RPBE run on bulk diffusion of S in fcc Ag (remark: the same calculation in r2SCAN missed its lab check) finished: Em of the substitutional S–Ag vacancy pair = 0.44 eV, migration barrier of the S interstitial or interstitialcy = 0.37 eV